| compound | case | method | remark | nuclear quadrupole coupling constant C_Q of ²H [MHz] | electric field gradient asymmetry parameter |
|---|---|---|---|---|---|
| InGaZnO₄ (amorphous, low density, 5.53 g/cm³) | H atom (neighbours Ga at 1.66 Å (which has 3 O), In at 1.92 Å (5 O); nearest O at 2.65 and 2.83 Å) at an O vacancy holding one H (charge +1; as H on metal; the missing O was bonded to 2 In and 1 Ga; nearest metals Ga at 2.0 Å, In at 2.1 Å, In at 2.7 Å, Ga at 3.0 Å and Zn at 3.3 Å) | DFT-r2SCAN | such values missed their lab check, which had only other elements; a learned potential made the glass | 0.066 | 0.37 |